DFT results

[r2SCAN with half a core hole] amorphous InGaZnO4 (cooled at 3 K/ps), O atom (neighbours Ga at 1.86 Å (which has 4 O), Ga at 1.91 Å (5 O), Zn at 2.00 Å (4 O)), defect-free, quenched sample 3, 1 eV broadening, energy scale calibrated to ZnO's measured peak (remark: not checked against measurements; a learned potential made the glass): X-ray absorption cross-section σ at O K-edge peak 1 of 3 = 1.53 Mb, O K-edge absorption cross section at the 2nd of 3 peaks = 0.75 Mb, O K-edge XANES peak cross-section (peak 3 of 3) = 0.84 Mb